Calculated properties

4-layer MoS2 with AbA BaB AbA BaB stacking, stacking sequence read from the bottom up, capital letters denote anions
functional: HSE06-D3(BJ) on r2SCAN+rVV10 geometries
remark: not checked against measurements
electrostatic potential step (vacuum above minus below): 0.0 mV
out-of-plane 2D polarization (positive upward): 0.000 pC/m

bilayer of WSSe (S-W-Se from the bottom) on MoSSe (S-Mo-Se from the bottom) in AbA BcB stacking, stacking listed bottom to top, anions in uppercase, layers strained to a common in-plane lattice constant
functional: rev-vdW-DF2
remark: not checked against measurements
electrostatic potential step (vacuum above minus below): 1351.4 mV
interlayer shear mode of rigid layers: 18.8 cm-1
interlayer breathing mode of rigid layers: 30.3 cm-1